Simulation summary

According to derived from DFT (r²SCAN), Li5In2VS8 (P-42m) has an Eg (r2SCAN starting point of G0W0) of 1.86 eV.
According to derived from DFT (r²SCAN), monoclinic Li4Cd2InVS8 (No. 3) has an Eg (r2SCAN starting point of G0W0) of 1.37 eV.
According to derived from DFT (r²SCAN), Pb7SnTe8 (Fm-3m) has an Eg (r2SCAN starting point of G0W0) of 0.62 eV.
At the derived from DFT (r²SCAN) level, triclinic Ba2V3MoO4F17 (No. 1) (start: r²SCAN) shows an Eg (r2SCAN starting point of G0W0) of 3.75 eV.